Computed values

Task: estimate the HSEsol result for rhombohedral NbHfC2 in #166 (+1% biaxial strain in the (11-20) plane).
Answer: computed band gap 0.0 eV

Q: What does rev-vdW-DF2 give for tetragonal CuRuZrSc in #99 (remark: doubtful)?
A: The mean Fermi velocity is 3.631 10⁵ m/s.

Q: What does r²SCAN+SOC give for tetragonal NbTiC in #109?
A: The computed band gap is 0.0 eV.

Task: estimate the WC result for tetragonal Ga5CoLa in #123.
Answer: density of states within about 0.2 eV of the Fermi level 0.337 states/eV per atom